DFT results

the Pt3V (111) surface (space group Pm-3m, no. 221) (8.9 Å thick) was studied in MEAM (force field), where its surface energy equals 2.06 J/m².
Ti3CN2 (space group Cmmm, no. 65) was studied in r2SCAN, where its density of states within about 0.4 eV of the Fermi level equals 0.341 states/eV per atom.
LiGeTaO5 (space group C2/c, no. 15) was studied in PBEsol, where its mean distance from Li to its 7 nearest neighbours equals 2.366 Å.
Within revPBE+D3(BJ), the (0001) surface of K3P (space group P63/mmc) (15.2 Å film) (remark: doubtful: it includes the strain energy of another functional's geometry) is found to have a surface energy of 0.37 J/m².
A neutral Sn-on-Ge antisite (next to 2 Si and 2 Sn) in SnSi3Ge4 (space group Pmm2) (32-atom cell, from the pure elements) was studied in r²SCAN+rVV10 (remark: doubtful: it includes the strain energy of another functional's geometry), where its formation energy equals 0.46 eV.
The (010) surface of TiSi (space group Cmmm) (4.1 Å film) was studied in PBE (remark: doubtful: it includes the strain energy of another functional's geometry), where its surface energy equals 1.00 J/m².
Within MACE-MPA-0 (machine-learned potential), PtFeLaSi2 (space group I-4m2, no. 119) is found to have a formation energy of -0.85 eV per atom.
Al(B) (next to 2 B, 2 Co, 3 Fe and 2 Ni) in NiCoFe2B4 (space group Pm, no. 6) (Al doping level: 25%) was studied in LDA, where its density of states within about 0.4 eV of the Fermi level equals 0.674 states/eV per atom, its spin polarisation near the Fermi level equals -5.57 %, its net spin moment of the cell equals 0.595 μB and its largest spin moment on one atom equals 0.609 μB.